Calculated properties

Q: What does HSE06 give for ZnTl$_2$O$_4$ [Fd-3m]?
A: The volume per atom is 13.8 A^3/atom.

Q: What does r²SCAN+rVV10 give for CsPt3In4Ga2 [P3m1]?
A: The compression modulus is 53 GPa.